Calculated properties

| Crystal | Case | Method | Remark | Longest intra-adsorbate Ti-Br bond length [Å] |
|---|---|---|---|---|
| TiBr4 adsorbed on Al-terminated γ-TiAl(110) precovered with 3.7 CH3CH(CH2)CH3 per nm² | 1.37 nm² surface supercell | rev-vdW-DF2 | the surface itself rearranges; the program warned about an electronic state; an adsorbed state may be short-lived; may include a further rebuilding of the surface | 2.35 |